{"compound": "low-density a-InGaZnO4 (ρ = 5.53 g/cm³)", "system": "O atom (bonded to 2 Ga and 1 Zn; 2.72 Å from the defect) at an O vacancy (charge 0; the missing O was bonded to 1 In, 2 Ga and 1 Zn; nearest metals Ga at 1.7 Å, Zn at 1.8 Å, In at 2.4 Å, Ga at 2.5 Å and Ga at 3.4 Å)", "method": "HSE06 on r2SCAN geometries", "remark": "such values missed their lab check; a learned potential made the glass", "C_Q(¹⁷O) [MHz]": 6.02}